r2SCAN+rVV10 predicts that the band of the antisymmetric C-H stretch of CH3 bonded to N (the lower in wavenumber of 2 such; 2 modes per cell) at the reacting site after the step O-H* + SiMe2(NMe2)2 → O-SiMe(NMe2)2* + CH4 on α-cristobalite SiO2(101) with a single-silanol density of 4.9 nm⁻² (1.6 nm² cell) (remark: not checked against measurements; the product may have lower forms) has a per-cell infrared absorption intensity for light polarized normal to the surface of 1.1 km/mol.

LAK on r2SCAN geometries predicts that a Zn atom (neighbours O at 1.92, 2.03 and 2.18 Å; H at 1.67 Å; nearest metal Zn at 3.07 Å; 1.67 Å from the defect) at interstitial H (charge -1; as H on metal; nearest metals Zn at 1.7 Å, Zn at 1.7 Å, In at 2.6 Å, Ga at 3.3 Å and Zn at 3.3 Å) in amorphous InGaZnO4 (a-InGaZnO4) (remark: such values missed their lab check; a learned potential made the glass; usually not the lowest form at this charge; the sign means little, as η is near 1) has a ⁶⁷Zn quadrupole coupling C_Q (eQV_zz/h) of 16.5 MHz and an asymmetry parameter of the nuclear quadrupole interaction of 0.96.